Calculated properties

Nb₂CN (P3m1), (112̄0) surface, slab thickness = 7.7 Å; HSE06; vacuum work function 3.6 eV
AlWNbTi (P4mm), (110) surface, slab thickness = 11.5 Å; r2SCAN; vacuum work function 4.7 eV
Cu₇Pd₂ (P3̄1m), (112̄0) surface, slab thickness = 4.5 Å; r²SCAN+SOC; vacuum work function 4.7 eV
IrCo4 (I4/mmm), (001) surface, 8.5 Å film; PBEsol; vacuum work function 4.5 eV
Rh₈Ti, (110)-oriented slab, around 11 Å thick, {100} surface in the parent cubic setting, substitutional Pd on the outermost Rh sites; N12; vacuum work function 4.5 eV
VIr2 (I41/amd), (001) surface, 11.5 Å film; PBEsol; vacuum work function 5.2 eV
Bi₂Hg (P3̄m1), (101̄1) surface, slab thickness = 9.4 Å; r2SCAN; vacuum work function 4.1 eV
ZrAuInTe₃, (010)-oriented slab, ≈8-Å-thick layer, indices in the ordered crystal's lattice basis; PBEsol; vacuum work function 4.0 eV
RhCa₂ (I4/mcm), (101) surface, slab thickness = 11.5 Å; r²SCAN+SOC; vacuum work function 2.9 eV
Sn₂ZnBeAs₄ (I4̄2m), (100) surface, slab thickness = 8.7 Å; LDA; vacuum work function 4.5 eV
BiCdSb (P3m1), (112̄0) surface, slab thickness = 10.6 Å; HSE06; vacuum work function 4.4 eV
ScPd2Ga (Fm-3m), (110) surface, 20.0 Å film; r2SCAN; vacuum work function 4.0 eV
GaNiZr₄ (I422), (100) surface, slab thickness = 10.0 Å; r²SCAN+rVV10; vacuum work function 3.1 eV
CsCl-type iron monosilicide, (110) surface, slab thickness = 13.5 Å; r2SCAN; vacuum work function 5.0 eV
CaPtAl2, (11-20) film, about 9 Å thick (on the ordered crystal's own axes), with In for the outermost Al; TASK; vacuum work function 3.5 eV
NiPd₂ (I4/mmm), (001) surface, slab thickness = 21.8 Å; PBEsol; vacuum work function 5.1 eV